Task: estimate the r2SCAN result for Ti5RhSb3 (space group P63/mcm).
Answer: formation energy -0.6 eV/atom

Q: What does r2SCAN give for Ti$_2$Ba$_4$O$_7$ (space group No. 12)?
A: The formation energy is -3.1 eV/atom.

Task: estimate the PBE result for NiP$_2$O$_6$ (space group No. 5).
Answer: formation energy -1.7 eV/atom

Task: estimate the r2SCAN result for KNaThF6 (space group P3).
Answer: formation energy -3.9 eV/atom

Task: estimate the PBE result for Sn$_2$InCsS$_6$ (space group No. 162).
Answer: formation energy -0.7 eV/atom

Q: What does r²SCAN+U give for FeTlF$_6$ (space group No. 163)?
A: The formation energy is -2.3 eV/atom.

Task: estimate the PBE result for Os$_2$MgU (space group No. 225).
Answer: formation energy 0.1 eV/atom

Q: What does r2SCAN give for RbLi3BeO3 (space group Cmmm)?
A: The formation energy is -2.1 eV/atom.

Task: estimate the r2SCAN result for Sr$_2$AsCl (space group No. 14).
Answer: formation energy -1.9 eV/atom

Task: estimate the r2SCAN result for CoS (space group No. 166).
Answer: formation energy -0.3 eV/atom
In the lab, CoS (P63/mmc) shows a formation enthalpy of -80.8 kJ/mol (298 K).

Q: What does r2SCAN give for Zn$_2$AuNi (space group No. 225)?
A: The formation energy is -0.2 eV/atom.

Task: estimate the r²SCAN+U+rVV10 result for Fe$_5$Cl$_{12}$ (space group No. 10).
Answer: formation energy -1.1 eV/atom

Q: What does r2SCAN give for AgAu (space group Pmma)?
A: The formation energy is -0.1 eV/atom.
As measured, Ag0.5Au0.5 (alloy, Fm-3m) has a formation enthalpy of -0.95 kcal/mol (solid solution).

Q: What does PBE give for TlMnCrF6 (space group F-43m)?
A: The formation energy is -2.4 eV/atom.

Task: estimate the r²SCAN+rVV10 result for CaMgBeN2 (space group P4/nmm).
Answer: formation energy -1.1 eV/atom

Task: estimate the r²SCAN+rVV10 result for Cu2(OH)3Cl (space group P21/m).
Answer: formation energy -0.9 eV/atom
Measurements on Cu4Cl2(OH)6 (atacamite, Pnma) find a formation enthalpy of -396.2 kcal/mol.